DFT results

Within PBEsol, S substituting for Cl in Rb3LaCl6 [R-3] (1 in 18) is found to have a total spin moment per cell of 1 Bohr magnetons and a largest local magnetic moment (spin contribution) of 0.743 Bohr magnetons.
The (10-10) surface of MgLa3Al2 [P-3m1] (9.3 Å film) was studied in r2SCAN+D4, where its work function equals 3.2 eV.
Within r²SCAN, Se on the As site (site 2 of 2) in In4P2AsSb [Cm] (site fraction 1/4) is found to have a cell parameter a of 28.33 angstrom, a cell length b of 4.350 angstrom, a c-axis lattice parameter of 7.543 angstrom, an avg. dopant–NN distance (4 neighbors) of 2.775 angstrom and a relative variation of the volume per atom of 1.219 %.
Within r²SCAN, the ZrW4Mo5(101) surface [P4/mmm] (thickness t = 6.2 Å) is found to have a calculated electronic band gap of 0.0 eV.
Within r²SCAN, the Mg2CdHgSe4(11-20) surface [P3m1] (thickness t = 8.6 Å) is found to have an IP of 6.0 eV.
Within HSE06, a neutral Sb vacancy (site 3 of 4) in SnGeSb4Te8 [Pm] (supercell size: 28 atoms, reference: pure elements) (remark: doubtful: it includes the strain energy of another functional's geometry) is found to have a defect formation enthalpy ΔH_f of 1.1 eV.
Si on the As site (next to 4 In) in In3AlAs2Sb2 [Pmm2] (site fraction 1/8) was studied in r²SCAN, where its cell parameter a equals 4.346 angstrom, its cell length b equals 4.413 angstrom, its c-axis lattice parameter equals 12.56 angstrom, its avg. dopant–NN distance (4 neighbors) equals 2.575 angstrom and its relative variation of the volume per atom equals -0.286 %.
Rb2TeCl2Br4 [I4/m] was studied in PBEsol, where its orientationally averaged effective hole mass (harmonic average) equals 1.270 mₑ.
MgSnAt4 [C2/m] was studied in HSE06+D3, where its V/N equals 42 Å^3/atom.
Within PBEsol+DMFT, the (11-20) surface of PdPt2NiGe2 [P3m1] (8.0 Å film) is found to have a largest persistent d-electron local moment in the paramagnet of 0.094 Bohr magnetons, a largest instantaneous d-electron local moment of 0.987 Bohr magnetons and a mass enhancement m*/m of 1.142.
Within rev-vdW-DF2, Cd on the Mg site in MgCuIn4 [I4/mcm] (site fraction 1/4) is found to have an average DOS within approximately ±0.4 eV of the Fermi level of 0.315 states/eV per atom.
Ca2VN3 [Cmc21] was studied in HSE12s, where its calculated max. energy gap near E_F equals 3.060 eV and its calculated ε(lowest unoccupied) − ε(highest occupied) equals 3.060 eV.
Within r²SCAN, AuCu2Sn4 [R-3m] is found to have a V/N of 21 Å^3/atom.
Within r²SCAN, a neutral Ni vacancy (site 2 of 3) in Y2Ni4Ga3Si [P-4m2] (periodic cell with 30 atoms) is found to have an average DOS within approximately ±0.4 eV of the Fermi level of 0.564 states/eV per atom.
BaH2At [Cm] was studied in LDA, where its calculated max. energy gap near E_F equals 2.629 eV and its calculated ε(lowest unoccupied) − ε(highest occupied) equals 2.629 eV.
Within MACE-MPA-0 (machine-learned potential), Sn on the In site (site 2 of 3) in In3P2As [P-4m2] (site fraction 1/24) is found to have a ΔE_sub of 0.7 eV.
Within rev-vdW-DF2, Ba3Ga2 [C2/c] is found to have an average DOS within approximately ±0.2 eV of the Fermi level of 0.642 states/eV per atom.
the Nb2VMo(110) surface [F-43m] (thickness t = 4.5 Å) was studied in WC, where its average DOS within approximately ±0.2 eV of the Fermi level equals 1.459 states/eV per atom.
Within PET-MAD-S 1.6 (machine-learned potential), Y2ScIrGa3SnGe [Pm] is found to have a bulk modulus B_0 of 83 GPa.
Within MACE-MPA-0 (machine-learned potential), a neutral Se-on-Sn antisite (next to 2 S, 2 Se and 2 Te) in Sn2SSeTe2 [C2/m] (36-atom cell, from the pure elements) is found to have a defect formation enthalpy ΔH_f of 1.6 eV.
the EuGa4(100) surface [I4/mmm] (thickness t = 8.6 Å) was studied in r²SCAN, where its net spin moment equals 1.4 μB/atom.
In experiments on Sb2SeTe2 (R-3m), a = 4.188, c = 29.937 Å (tetradymite type). tetradymite-type Sb2SeTe2 was studied in HSE06+D3, where its cell parameter a equals 4.173 angstrom and its c-axis lattice parameter equals 30.30 angstrom.
Within r²SCAN, Bi on the Te site (next to 3 Hg and 1 Zn) in MgHg2ZnTe4 [R3m] (site fraction 1/16) is found to have a cell parameter a of 4.539 angstrom, a c-axis lattice parameter of 44.93 angstrom, an avg. dopant–NN distance (4 neighbors) of 2.772 angstrom and a relative variation of the volume per atom of 0.279 %.
Within PBEsol, the SrCaGe(110) surface [F-43m] (thickness t = 10.4 Å) is found to have a calculated minimum direct band gap of 0.464 eV.